With the RPA on formation and cohesion (on r²SCAN's orbitals), we obtain for zinc-blende BeSe in F-43m a formation energy by the RPA of -1.04 eV per atom and a cohesive energy by the RPA of 3.82 eV per atom. Measurements on it find a cohesive energy of 725 kJ/mol (heats of formation).